Calculations on orthorhombic N₂SeSr₄ [Cmcm, No. 63] with GGA-PBEsol yield a polycrystalline transverse sound velocity of 2.448 km s⁻¹ and a θ_D from elastic constants of 284.0 K. With AM05, we obtain for cubic GaN₂Ti₇ [Fm3̄m, No. 225] a calculated electronic band gap of 0.0 eV. With HSE06 hybrid DFT, we obtain for tetragonal Nb₇Ta [P4/mmm, No. 123] a bulk modulus of 183 GPa. Calculations on cubic CdMg₃O₄ [P4̄3m, No. 215] with r2SCAN meta-GGA yield an electron effective mass m* of 0.31 m_0. With GGA-PBEsol, we obtain for TaRuNi4 [F-43m] a lattice constant a of 6.569 Å, a ρ_calc of 12.11 g cm⁻³ and a mean NN distance of 2.448 Å. With HSE06 hybrid DFT, we obtain for cubic Al₃InN₄ [P4̄3m, No. 215] a calculated electronic band gap of 3.8 eV. Calculations on cubic O₃PbW [Pm3̄m, No. 221] with r2SCAN meta-GGA yield a near-Fermi-level density of states (DOS, window half-width ≈ 0.2 eV) of 0.405 states/eV per atom. Calculations on tetragonal CuLiNa₂O₂ [I4/mmm, No. 139] with GGA-PBEsol yield a static dielectric constant κ of 9. Calculations on monoclinic Cd₂S₃SeZn₂ [C2, No. 5] with HSE06 hybrid DFT yield a calculated electronic band gap of 2.3 eV. Calculations on BeMg3Te4 [Cm] (-0.5% uniaxial strain along [010]) with PET-OMAD-S (machine-learned potential) yield a cell volume per atom of 30 Å³ per atom. With HSE06 hybrid DFT, we obtain for rhombohedral Cd₂MgO₆W [R3, No. 146] (under 10 GPa pressure) a calculated electronic band gap of 4.2 eV. Calculations on rhombohedral BGaP₂ [R3m, No. 160] ((0001) in-plane biaxial strain of +3%) with PET-OMAD-S+D3(BJ) (machine-learned potential) yield a cell volume per atom of 16 Å³ per atom.